Formula  Symmetry  System  Functional  Remark  Result
tetragonal FeCoPt2  I4/mmm, no. 139  -  PBEsol  -  volume 13.2 Å^3/atom
hexagonal Rb2NaAs  P6_3/mmc, no. 194  germanium replacing arsenic (Ge_As), on 1 of 8 sublattice sites  PBEsol  doubtful: the moment doesn't fit the electron count, so bands are partly filled on this k-mesh  M_tot per cell 1.25 μB; maximum spin magnetic moment on a single atom 0.540 μB
monoclinic Pt2ZnSi2  C2/m, no. 12  (110) surface plane, thickness t = 4.1 Å  HSE06  -  density of states within about 0.2 eV of the Fermi energy 0.383 states/eV per atom
rhombohedral MgPb4S2Se3  R3m, no. 160  (11-20) surface plane, thickness t = 6.2 Å  PBEsol  doubtful: the cells may differ in a second way, such as a distortion that only some of them made, so their differences needn't come from the stated change  surface energy γ 0.56 J m⁻²
monoclinic Ba4LaRu3O12  C2/m, no. 12  manganese replacing ruthenium (Mn_Ru) (site 1 of 2), on 1 of 6 sublattice sites  HSE06  -  density of states within about 0.4 eV of the Fermi energy 0.070 states/eV per atom; spin polarisation near the Fermi level -99.20 %; M_tot per cell 13 μB; maximum spin magnetic moment on a single atom 2.600 μB
monoclinic Mg2Cd5STe6  Cm, no. 8  neutral sulfur self-interstitial (S_i), 28-atom host supercell  r²SCAN  -  calculated widest band gap in the vicinity of the Fermi level 1.681 eV; calculated occupied-unoccupied gap 1.681 eV
orthorhombic HfMoGe  Pnma, no. 62  (001) surface plane, thickness t = 8.3 Å  r²SCAN  -  surface energy γ 2.31 J m⁻²
rock-salt CrN  Fm-3m  Na substituting for Cr, 1 in 16  PBEsol  not the ground state; doubtful  M_tot per cell 28.07 μB
trigonal Mg3NbCo8  P3m1, no. 156  neutral cobalt vacancy (V_Co) (site 4 of 4), 36-atom host supercell  PBEsol  -  density of states within about 0.4 eV of the Fermi energy 1.158 states/eV per atom; spin polarisation near the Fermi level -35.65 %; M_tot per cell 22.27 μB; maximum spin magnetic moment on a single atom 1.326 μB
tetragonal Ca2AsH  P4/nmm, no. 129  (100) surface plane, thickness t = 8.7 Å  PBEsol  -  E_vac − E_CBM 1.73 eV
triclinic Zn3Cd3Sn5GeAs12  P1, no. 1  -  PBEsol  -  ΔH_mix relative to ZnCdGe2As4 (P1) and ZnCdSn2As4 (P1) 3.900 meV per atom
tetragonal Ga6AlN7  I-4m2, no. 119  -  SevenNet-l3i5+D3(BJ) (machine-learned potential)  -  Hill shear modulus 92.32 GPa; E_VRH 236.7 GPa; C11 337.1 GPa; C12 57.12 GPa; C13 147.9 GPa; C33 245.8 GPa
LaOsGe3  I4mm  (100) surface, 17.7 Å film  r2SCAN+D3(BJ)  -  work function 4.16 eV
hexagonal Sr2NiCuP2  P-6m2, no. 187  neutral phosphorus self-interstitial (P_i), 24-atom host supercell  HSE06  -  density of states within about 0.4 eV of the Fermi energy 0.177 states/eV per atom
ilmenite-type sodium manganese trichloride  -  -  r2SCAN+rVV10  -  calculated widest band gap in the vicinity of the Fermi level 3.418 eV; calculated occupied-unoccupied gap 3.418 eV
Pt2CuS4  P2/m  Cd substituting for Cu, 1 in 4  LDA  doubtful: it includes the strain energy of another functional's geometry  substitution energy 0.26 eV